DFT results

1. MnPt3O4 [Cmmm]: r2SCAN+U largest atomic moment 4.13 μB, magnetisation 0.00 T, lead of parallel spins over the best other order -22 meV per magnetic atom
2. Eu₂IF₃ [P4/nmm, #129]: r2SCAN+rVV10 (remark: the magnetic order is undecided) largest atomic moment 6.77 μB, magnetisation 1.30 T, lead of parallel spins over the best other order 0.0 meV per magnetic atom